DFT results

Formula  Space group  System  Theory  Remark  Result
hydroxylated bixbyite In<sub>2</sub>O<sub>3</sub>(111) surface with 3.4 bridging OH groups per nm²  -  surface O atom (bonded to H and In, and to Ga of the adsorbate; 0.7 Å above the adsorbate-free surface's top heavy atom) beside the adsorbed product of the step O-H* + GaMe3 → O-GaMe2* + CH4, surface coverage 0.56 nm⁻²  HSE06 ΔSCF on r2SCAN+rVV10 geometries  its lab check passed, but had no case like this; the product may have lower forms  O 1s binding energy (referenced to the vacuum level of the adsorbate-free surface, calibrated to one measured line) 535.88 eV; ΔE<sub>B</sub>(O 1s) relative to the substrate line 2.06 eV
6-layer stack of WSe<sub>2</sub> in AbA BcB AbA BcB CaC AbA stacking  -  site letters run upward through the stack, cations lowercase and anions uppercase  HSE06 on r2SCAN+rVV10 geometries  not checked against measurements  projected weight of the lowest-energy conduction band state on layer 5 from the bottom 8 %; projected weight of the lowest-energy conduction band state on layer 6 from the bottom 2 %
amorphous InGaZnO<sub>4</sub> (a-InGaZnO<sub>4</sub>)  -  Zn atom (with a share of the trapped electrons; neighbours O at 1.94, 2.02 and 2.11 Å; nearest metal Ga at 2.58 Å; 1.56 Å from the defect) at an O vacancy with one H 2.3 Å away (charge -1; as H on metal; the missing O was bonded to 1 In and 2 Ga; the metals nearest to the vacant site are Ga at 1.5 Å, Zn at 1.6 Å, Zn at 2.3 Å, Ga at 2.5 Å and Ga at 3.0 Å)  r²SCAN  such values missed their lab check; a learned potential made the glass; metals trap two of the electrons, and in HSE06 such forms are almost never as stable as charge +1  C_Q(⁶⁷Zn) -15.3 MHz; EFG tensor asymmetry 0.83
encounter complex in the gas-phase protolytic reaction of W(OH)3Cl3 with H2O yielding W(OH)4Cl2 and HCl  -  multiplicity = 1  r2SCAN-D4//ωB97X-D3(BJ)  not checked against measurements  enthalpy relative to the separated reactants at 298 K -54.6 kJ/mol
ZrB<sub>2</sub>  P6/mmm, #191  diffusion of interstitial O, [001] direction, where diffusivity is lowest  r2SCAN+rVV10 + harmonic transition-state theory on rescaled r2SCAN geometries and vibrations  not checked against measurements  log10 of the diffusion coefficient in m²/s at 100 °C -21.8; log10 of the diffusion coefficient in m²/s at 400 °C -14.9; log10 of the diffusion coefficient in m²/s at 800 °C -11.9; apparent activation energy of the diffusion coefficient at 400 °C 1.14 eV; log10 D<sub>0</sub> (D<sub>0</sub> in m²/s, T = 400 °C) -6.4
clean diamond(100)-(2×1) surface with symmetric dimers  -  O atom (in CH3O; bonded to C, and to C of the surface) of reacted MeOH (split into CH3O (on C) and H (on C)), surface coverage 0.99 nm⁻²  HSE06 ΔSCF on r2SCAN+rVV10 geometries  not checked against measurements; other products may be lower  O 1s core-electron binding energy shift (ΔCEBE) relative to O bonded to H and C in an isolated methanol molecule -1.03 eV
step Rh(acac)(CO)<sub>2</sub>* → Rh(CH<sub>3</sub>C(O)CHC(CH<sub>2</sub>)O)(CO)<sub>2</sub>* + H* on the (211) surface of rhodium precovered with 5.6 Al atoms per square nanometre  -  1.78 nm² cell, acac: acetylacetonate  harmonic transition-state theory on rev-vdW-DF2  this method missed its lab check on clean surfaces' barriers; it may split as it lands; may be too fast, as any rise to the separated fragments isn't counted  log10 of the forward rate coefficient in s⁻¹ at 200 °C 1.5; log10 of the forward rate coefficient in s⁻¹ at 300 °C 3.4; log10 of the forward rate coefficient in s⁻¹ at 400 °C 4.8
Mo  Im-3m  cleavage through a sheet of Pb on Mo sites in the (100) plane, 2.52 Pb per nm² or 1 per 4 primitive cells of the plane, neutral cell, cut between atomic planes 1.58 Å apart, with Pb in the crystal before cleaving  r²SCAN  r2SCAN probably overstates the clean faces' magnetism  Bader charge on Pb -0.39 e; minimum Pb-Mo distance 2.823 Å; out-of-plane expansion at the sheet 0.11 Å
amorphous Ga<sub>2</sub>O<sub>3</sub> (a-Ga<sub>2</sub>O<sub>3</sub>)  -  O atom (neighbours Ga at 1.91 Å (which has 5 O), Ga at 1.96 Å (4 O), Ga at 1.97 Å (5 O), Ga at 2.14 Å (4 O)), quenched structure 5, no defects, broadening of 1 eV, energy axis shifted so the ZnO peak matches experiment  LAK with a full core hole on r2SCAN geometries  such values missed their lab check; a learned potential made the glass  O K-edge absorption threshold (taken at a cross-section of 0.25 Mb) 533.74 eV; normalized first moment of the O K-edge XAS spectrum over 528–548 eV 538.65 eV; energy of the 1st of 3 peaks in the oxygen K-edge X-ray absorption spectrum 536.2 eV; O K-edge XAS peak position (peak 2 of 3) 539.4 eV; O K-edge absorption peak energy (3rd of 3 peaks) 544.8 eV
aqueous cleavage of the Si-H bond of Si(OH)-H on an edge of a ten-atom cage cut from silicon and capped with H, as on a (100) face (a cluster model of silicon) by acid hydrolysis with H3O⁺  -  3 additional explicit water molecules, 1 M etchant, direct pathway without adduct formation  ωB97M-V/SMD//B3LYP-D4  this method missed its lab check; probably too high, as the hydronium must stay beside the bond  in vacuo electronic energy contribution to the free energy of activation at 25 °C 55.1 kJ/mol; continuum solvation term of the activation Gibbs energy ΔG‡ at 25 °C 9.3 kJ/mol; zero-point energy contribution to the Gibbs free energy of activation at 25 °C -1.9 kJ/mol; thermal enthalpy contribution to the Gibbs free energy of activation at 25 °C -0.5 kJ/mol; −TΔS‡ at 25 °C 55.6 kJ/mol
free-standing monolayer 1H-MoS<sub>2</sub> with three empty S columns encircling one ring and one adsorbed Re atom  -  -  rev-vdW-DF2 on r2SCAN+rVV10 geometries  the same calculation in r2SCAN+rVV10 missed its lab check; a lower state that displaces an atom of the sheet isn't counted  E<sub>b</sub> at the lowest-energy site, relative to the free atom (positive = bound) 7.02 eV; lowest-energy-site energy with respect to an adatom on the pristine monolayer -5.16 eV
hydroxylated α-cristobalite SiO<sub>2</sub>(101) (single silanols, 4.9 OH/nm²)  -  reaction O-BCl2* + H2O2 → O-BCl(OOH)* + HCl (co-reactant's ligand exchange; following O-H* + BCl3 → O-BCl2* + HCl; the grafted B is bonded to one O of the surface), 1.63 nm² supercell  r2SCAN+rVV10  -  vibrational zero-point contribution to the energy barrier from the adsorbed state -0.10 eV; zero-point energy correction to the transition-state energy relative to the separated reactants 0.00 eV; ZPE(adsorbed pre-reaction complex) − ZPE(separated reactants) 0.10 eV; zero-point energy correction to the reaction energy (separated reactants to separated products) -0.04 eV